First-principles data

zinc blende AlP [F4̄3m], strained +1.12% in shear between [110] and [001]; PBE; strain energy 0.495 meV/atom; shear stress component 0.670 GPa
CoIn₂Li₃O₆ [C2/m]; r²SCAN; volume per atom 10.0 A^3/atom
L10 NiPt [P4/mmm], spins ferromagnetic; RPBE; magnetic moment per atom 0.58 μB per atom [experiment: NiPt (disordered, Fm-3m): saturation moment per atom 0.25 μB (disordered, vibrating sample magnetometer)]
MgZrN2 [R-3m]; PET-OMat-S+D3(BJ) (machine-learned potential); compression modulus 186 GPa
TaTiSiGe [Pmmm], -1% strain applied along the [100] axis; PBE; first-shell Ge bond distance (max.) 3.042 angstrom; average strain perpendicular to the loading direction 0.379 %
Cd2SSe [P-4m2], -1% uniaxial strain along [100]; HSE06@PBE; calculated energy band gap 1.47 eV
Zn₃HgS₄ [P3m1], biaxially strained by +1.5% in the (0001) plane; PBEsol; reciprocal of the direction-averaged inverse hole effective mass 0.348 m0
Al₁₀WNb [P312], under biaxial strain of +3% in the (0001) plane, other dimensions fixed; PBE (remark: doubtful); electronic DOS in a window of about ±0.4 eV centered on the Fermi energy 0.323 states/eV per atom
HfZrS4 [P-4m2]; vdW-DF-C09; electron effective mass m* 0.48 m0
NbTa₃O₁₀ [Pmm2], biaxially strained by +1% in the (100) plane; PET-OMAD-S (machine-learned potential); strain energy 3.762 meV/atom; mean in-plane normal stress in the tension-positive convention 4.701 GPa
Zn₂FeO₃ [C2/c]; PBE+U; volume per atom 10.3 A^3/atom
Bi2S3, sheet; PBEsol; conduction band minimum below the vacuum level 5.37 eV
ZnCu₂Li [P4/mmm]; LDA; volume per atom 11.3 A^3/atom
NbFeCaSrO₆ [F4̄3m]; LAK (remark: not the ground state); magnetic moment per atom 0.50 μB per atom
Ga₃PAs₂ [P3m1], under biaxial strain of +1.5% in the (0001) plane, other dimensions fixed; PBE+D3(BJ); calculated direct band gap 0.341 eV
Ga₂Pt₂TaSc [Pmc2₁]; MACE-MPA-0 (machine-learned potential); softest optical mode frequency at q = 0 (negative if unstable) 59.13 1/cm
Ru₂Pt₂GeSi₃ [Pm], biaxially strained by -1.5% in the (001) plane; PBEsol (remark: doubtful); electronic DOS in a window of about ±0.2 eV centered on the Fermi energy 0.108 states/eV per atom
Al₄Ag [I4/mmm]; PBEsol; electronic DOS in a window of about ±0.2 eV centered on the Fermi energy 0.326 states/eV per atom; direction-averaged ω_p 9.134 eV; bare in-plane plasma frequency ω_p,ab 9.884 eV; intraband plasma energy for polarisation parallel to the c axis 7.409 eV; (ρλ)_avg over directions 7.473 10⁻¹⁶ Ω m²; ab-plane ρ × λ 6.509 10⁻¹⁶ Ω m²
Ag₃NaO₂ [R3̄m], P = 7.5 GPa; HSE06; calculated direct band gap 2.573 eV
Ni₈CO [P4/mmm], +1% strain applied along the [001] axis; PBEsol; average strain perpendicular to the loading direction -0.251 %
MnCdSe₂ [Cm], +1.5% strain applied along the [001] axis; PBEsol; largest local magnetic moment (spin contribution) 4.144 μB; strain energy 0.719 meV/atom; uniaxial normal stress (compression negative) 0.622 GPa
TaScP₂Cl₂ [R3̄m]; PET-OMat-S (machine-learned potential) (remark: without LO-TO splitting); ω_max(Γ) 322 1/cm
CuSbTe₂ [R3̄m]; PBEsol; volume per atom 24.5 A^3/atom
GdGa3O6 [R3]; SevenNet-l3i5 (machine-learned potential) (remark: without LO-TO splitting); ω_max(Γ) 630 1/cm